First-principles data

A neutral H interstitial in BaCu2P2 in P4/nmm (30-atom cell, from the pure elements) was studied in optPBE-vdW (remark: doubtful: it includes the strain energy of another functional's geometry), where its E<sub>f</sub> equals 0.33 eV.
the CuSbS (010) surface in Pnma (t<sub>film</sub> = 5.9 Å) was studied in HISS, where its calculated bandgap energy equals 1.42 eV.
Within HSE06 hybrid DFT, Ca<sub>3</sub>STe<sub>2</sub> in P6<sub>3</sub>/mmc is found to have a calculated bandgap energy of 2.39 eV.
CaRu<sub>2</sub>BGe<sub>2</sub> in P4/mmm was studied in revTPSS, where its N(E) within ~0.4 eV of E<sub>F</sub> equals 0.364 states/eV per atom.
Within r2SCAN meta-GGA, a Va<sub>Ir</sub> (q = 0) center in IrGaO<sub>4</sub> in I4<sub>1</sub>md (24-atom host supercell, chemical potentials taken from the elemental phases) is found to have an E<sub>f</sub> of 8.44 eV.
the ordered In<sub>0.5</sub>Al<sub>0.5</sub>S (110) surface in C2/m (t<sub>film</sub> = 5.1 Å) was studied in HSE06 hybrid DFT, where its electron affinity χ equals 2.49 eV.
the Co<sub>8</sub>N (111) surface in Fm-3m (t<sub>film</sub> = 4.1 Å) was studied in HSE06 hybrid DFT, where its calculated bandgap energy equals 0.00 eV.
the Rh<sub>2</sub>Pd (100) surface in I4/mmm (t<sub>film</sub> = 5.4 Å) was studied in BLYP (remark: doubtful: it includes the strain energy of another functional's geometry), where its surface energy σ equals 1.45 J/m^2.
the tetragonal cesium superoxide (001) surface in I4/mmm (t<sub>film</sub> = 17.9 Å) was studied in r2SCAN meta-GGA, where its ⟨d<sub>NN</sub>⟩ equals 1.873 Å, its film thickness measured between the outermost atomic centers equals 15.75 Å and its minimum distance between any two atoms equals 1.342 Å.
Within r2SCAN meta-GGA, Mo substituting for Sc (next to 5 As and 1 Te) in Sc4As3Te in Cmmm (1 in 16) is found to have a substitutional energy of 4.12 eV.
Within HSEsol, the KNaEuNbO<sub>5</sub> (100) surface in P4/nmm (t<sub>film</sub> = 8.5 Å) (remark: doubtful: it includes the strain energy of another functional's geometry) is found to have a surface energy σ of 0.80 J/m^2.
Within PET-OMAD-S (machine-learned potential), CaIr<sub>2</sub>Zn<sub>4</sub> in I4/mmm is found to have a lowest q = 0 optical phonon frequency ν<sub>opt</sub> (minus sign if imaginary) of 83.99 cm^-1.
Within GGA-PBEsol, TiCrIrZn in F-43m is found to have a volume per atom of 13.8 A^3/atom.
the YAlCO (11-20) surface in P6<sub>3</sub>mc (t<sub>film</sub> = 6.9 Å) was studied in r2SCAN+D3(BJ), where its E<sub>vac</sub> − E<sub>VBM</sub> equals 3.53 eV.
La<sub>3</sub>Y<sub>2</sub>LuO<sub>9</sub> in P3m1 was studied in HSE06 hybrid DFT, where its ΔE<sub>f</sub> equals -3.36 eV atom⁻¹.
Within HSE06 hybrid DFT, the AgCu<sub>2</sub>Zn<sub>3</sub> (110) surface in P4/mmm (t<sub>film</sub> = 6.0 Å) is found to have a calculated bandgap energy of 0.00 eV.
A Va<sub>Mg</sub> (q = 0) center in MgPt<sub>2</sub>Ni in P4/mmm (32-atom simulation cell) was studied in GGA-PBEsol, where its N(E) within ~0.4 eV of E<sub>F</sub> equals 0.992 states/eV per atom, its spin polarisation of the electronic states near the Fermi level equals -9.92 % and its maximum atom-resolved spin moment equals 0.456 Bohr magnetons.
Within GGA-PBEsol, the (100) surface of CaFeO3 in Pnma (10.5 Å film) is found to have a magnetization M of 0.65 μ_B/atom.
Within MS0, a Hg<sub>Ga</sub> center (site 3 of 3) in InGa<sub>5</sub>Sb<sub>6</sub> in P-4m2 (substituted fraction x = 1/10) is found to have a calculated gap between the highest occupied and lowest unoccupied levels of 0.000 eV.
Within HSE06 hybrid DFT, the Al<sub>4</sub>PAs<sub>2</sub>Sb (100) surface in I-42m (t<sub>film</sub> = 11.5 Å) is found to have a calculated direct band gap of 1.054 eV.
W<sub>3</sub>SiGe<sub>5</sub> in C2 was studied in PET-OMAD-S (machine-learned potential), where its v<sub>t</sub> (polycrystal) equals 3.091 km/s and its elastic Debye temperature θ<sub>D</sub> equals 417.9 K.
A Va<sub>H</sub> (q = 0) center in Cs<sub>2</sub>PdH<sub>2</sub> in I4/mmm (25-atom host supercell, chemical potentials taken from the elemental phases) was studied in HSE06 hybrid DFT (remark: doubtful: it includes the strain energy of another functional's geometry), where its E<sub>f</sub> equals 1.46 eV.
Within GGA-PBEsol, a Va<sub>Sn</sub> (q = 0) center in MgLa<sub>9</sub>Sn<sub>2</sub> in P4/mmm (24-atom simulation cell) (remark: doubtful: the average over energy may be far from the value at the Fermi level itself, and can even change the other way) is found to have a N(E) within ~0.4 eV of E<sub>F</sub> of 1.372 states/eV per atom.
Within optPBE-vdW, the RuRh<sub>4</sub>Al<sub>5</sub> (101) surface in P4/mmm (t<sub>film</sub> = 5.8 Å) is found to have a N(E) within ~0.2 eV of E<sub>F</sub> of 0.618 states/eV per atom.
the K<sub>2</sub>LaReN<sub>4</sub> (100) surface in I-4 (t<sub>film</sub> = 12.1 Å) was studied in GGA-PBEsol, where its E<sub>vac</sub> − E<sub>VBM</sub> equals 4.08 eV.
A Mo<sub>Hf</sub> center in AlB2-type hafnium diboride (substituted fraction x = 1/8) was studied in MS-PBEl (remark: doubtful: it includes the strain energy of another functional's geometry), where its substitutional energy equals 2.29 eV.
Within r2SCAN meta-GGA, an In<sub>Cd</sub> center (site 2 of 4) in CdZnSSe in R3m (substituted fraction x = 1/12) is found to have a cell parameter a of 4.055 Å, a cell parameter along the c axis of 81.42 Å, an average bond length at the dopant site (4 nearest neighbors) of 2.573 Å and a lattice volume change on a per-atom basis of 0.727 %.
Within r2SCAN meta-GGA, the Sc<sub>2</sub>SbS (11-20) surface in R-3m (t<sub>film</sub> = 9.5 Å) is found to have a surface energy σ of 0.95 J/m^2.
A Ga<sub>Bi</sub> (q = 0) center in Ca<sub>2</sub>GaBi<sub>4</sub> in I4/mmm (28-atom host supercell, chemical potentials taken from the elemental phases) was studied in r2SCAN meta-GGA, where its E<sub>f</sub> equals 0.59 eV.
Within r2SCAN+SOC, a W<sub>Mo</sub> (q = 0) center (next to 6 Mo and 2 W) in WMo<sub>8</sub> in I4/mmm (27-atom cell, W-rich growth conditions) (remark: doubtful: it includes the strain energy of another functional's geometry) is found to have an E<sub>f</sub> of 0.03 eV.
Within HSE06 hybrid DFT, AuIn<sub>3</sub> in Pmmn (remark: doubtful: it includes the strain energy of another functional's geometry) is found to have a ΔE<sub>f</sub> of -0.12 eV atom⁻¹.
Within r2SCAN meta-GGA, the ZrSnO<sub>4</sub> (010) surface in C2/c (t<sub>film</sub> = 10.6 Å) is found to have a surface energy σ of 0.91 J/m^2.